First-principles data

## dissociation of Mo(acac)2* into Mo(CH₃C(O)CHC(CH₂)O)(acac)* and H* on the Mo(111) surface, acac: acetylacetonate
harmonic transition-state theory on r2SCAN+rVV10//rev-vdW-DF2 results
remark: the same calculation in rev-vdW-DF2 missed its lab check on barriers
decadic logarithm of the forward rate coefficient in s⁻¹ at 200 °C: 6.3
decadic logarithm of the forward rate coefficient in s⁻¹ at 300 °C: 7.5
decadic logarithm of the forward rate coefficient in s⁻¹ at 400 °C: 8.4
300 °C reverse rate constant per site at unit coverages, log10(k/s⁻¹): 2.8

## breakdown of CC(CF₃)O already adsorbed on rhodium (100) into CF₃CO* and adsorbed C
harmonic transition-state theory on RPBE//rev-vdW-DF2 results
decadic logarithm of the forward rate coefficient in s⁻¹ at 200 °C: 4.7
decadic logarithm of the forward rate coefficient in s⁻¹ at 300 °C: 6.2
decadic logarithm of the forward rate coefficient in s⁻¹ at 400 °C: 7.2
300 °C reverse rate constant per site at unit coverages, log10(k/s⁻¹): -2.2

## scission of surface-bound SiCl₂CH₂CHCH₂ into surface-bound CH₂CHCH₂ and SiCl₂ on the Co/Si termination of CoSi₂(110)
harmonic transition-state theory on RPBE//rev-vdW-DF2 results
decadic logarithm of the forward rate coefficient in s⁻¹ at 200 °C: 1.3
decadic logarithm of the forward rate coefficient in s⁻¹ at 300 °C: 3.3
decadic logarithm of the forward rate coefficient in s⁻¹ at 400 °C: 4.7
300 °C reverse rate constant per site at unit coverages, log10(k/s⁻¹): 6.5

## Ir(CH₂CHCH₂)₃* dissociation to Ir(CH₂CHCH₂)₂(CH₂CHCH)* + H* on CH₂CHCH₂/Ir(211) with 2.2 CH₂CHCH₂ species/nm², 1.82 nm² cell
harmonic transition-state theory on r2SCAN+rVV10//rev-vdW-DF2 results
remark: the same calculation in rev-vdW-DF2 missed its lab check on clean surfaces' barriers; may be too fast, as any rise to the separated fragments isn't counted
decadic logarithm of the forward rate coefficient in s⁻¹ at 200 °C: 11.6
decadic logarithm of the forward rate coefficient in s⁻¹ at 300 °C: 11.9
decadic logarithm of the forward rate coefficient in s⁻¹ at 400 °C: 12.1
common logarithm of the reaction probability per surface collision from the gas phase at 300 °C, layer blocking not included: 0.0

## the reaction cyclo[C(CHCH2)CHCHCHCH]* → cyclo[C(CHCH2)CCHCHCH]* + H* on Al-terminated NiAl(100)
harmonic transition-state theory on r2SCAN+rVV10//rev-vdW-DF2 results
remark: the same calculation in rev-vdW-DF2 missed its lab check on barriers
decadic logarithm of the forward rate coefficient in s⁻¹ at 200 °C: -8.7
decadic logarithm of the forward rate coefficient in s⁻¹ at 300 °C: -4.9
decadic logarithm of the forward rate coefficient in s⁻¹ at 400 °C: -2.2
300 °C reverse rate constant per site at unit coverages, log10(k/s⁻¹): -2.6

## N₂H₄* dissociation to NH₂NH* + H* on C₂H₅/Ru(101̄5) with 5.9 C₂H₅ species/nm², 1.35 nm² cell
harmonic transition-state theory on r2SCAN+rVV10//rev-vdW-DF2 results
remark: the same calculation in rev-vdW-DF2 missed its lab check on clean surfaces' barriers; the layer has a lower arrangement that the search missed; the barrier may be too high, as the path starts above the reactants' lowest state; the search may have missed a lower arrangement of the layer
decadic logarithm of the forward rate coefficient in s⁻¹ at 200 °C: 6.4
decadic logarithm of the forward rate coefficient in s⁻¹ at 300 °C: 7.4
decadic logarithm of the forward rate coefficient in s⁻¹ at 400 °C: 8.2

## Al(C₂H₅)I₂* dissociating to Al(C₂H₅)I* + I* on Al/Cu-terminated η2-CuAl(001) (b < c < a)
harmonic transition-state theory on RPBE//rev-vdW-DF2 results
decadic logarithm of the forward rate coefficient in s⁻¹ at 200 °C: 8.8
decadic logarithm of the forward rate coefficient in s⁻¹ at 300 °C: 9.4
decadic logarithm of the forward rate coefficient in s⁻¹ at 400 °C: 9.9
300 °C reverse rate constant per site at unit coverages, log10(k/s⁻¹): 9.8
log10 γ at 300 °C, γ = reaction probability per gas-surface collision: 0.0

## MoO₂Br₂(ads) → MoOBr₂(ads) + O(ads) on MoSi₂(112) (tetragonal, Si termination, H precoverage 7.3 nm⁻²), 1.24 nm² cell
harmonic transition-state theory on r2SCAN+rVV10//rev-vdW-DF2 results
remark: the same calculation in rev-vdW-DF2 missed its lab check on clean surfaces' barriers; the surface itself rearranges; the layer rearranges into a higher form than its reference, and a lower one may exist; may be too fast, as any rise to the separated fragments isn't counted
decadic logarithm of the forward rate coefficient in s⁻¹ at 200 °C: 5.1
decadic logarithm of the forward rate coefficient in s⁻¹ at 300 °C: 6.5
decadic logarithm of the forward rate coefficient in s⁻¹ at 400 °C: 7.5
common logarithm of the reaction probability per surface collision from the gas phase at 300 °C, layer blocking not included: 0.0